{"compound": "α-cristobalite SiO2(101) with 4.9 single silanols per nm²", "system": "reaction O-AlMe(OiPr)* + NH3 → O-Al(NH2)(OiPr)* + CH4 (co-reactant's ligand exchange; following O-H* + AlMe2(OiPr) → O-AlMe(OiPr)* + CH4; the grafted Al is bonded to one O and one OH of the surface), 1.63 nm² cell", "method": "transition-state theory on HSE06-D3(BJ)//r2SCAN+rVV10", "remark": "r2SCAN+rVV10 missed its lab check on barriers", "log10 k (s⁻¹) for barrier crossing from the adsorbed state, 400 °C": 1.3}
{"compound": "H-terminated Si(110) (one H per surface Si atom)", "system": "etch step (*Si)(*SiH)2SiH + H2O(g) + H2O(g) → (*Si)(*SiH)SiH(OH) + *SiH2 + H2O(g) (H2O breaking the Si-Si chain bond, with a second H2O as the proton's relay), 1.25 nm² slab model", "method": "transition-state theory on HSE06-D3(BJ)//r2SCAN+rVV10 with a ωB97M-V cluster correction", "remark": "r2SCAN+rVV10 missed its lab check on barriers; a lower path may exist", "log₁₀ of the surface reaction rate constant k (s⁻¹) from the adsorbed state at 25 °C": -24.1, "log₁₀ of the surface reaction rate constant k (s⁻¹) from the adsorbed state at 250 °C": -10.0, "log₁₀ of the surface reaction rate constant k (s⁻¹) from the adsorbed state at 600 °C": -2.7}